γ-InSe (space group R3m), Sn on Se's site, on the 3a site with 3 In neighbours at a mean 2.65 Å / r2SCAN+rVV10 / distance between Sn and its nearest neighbor In in the -1 charge state 2.76 Å / tin displacement from the lattice site in the -1 charge state 0.47 Å / distance between Sn and its nearest neighbor In in the -2 charge state 2.78 Å / tin displacement from the lattice site in the -2 charge state 0.66 Å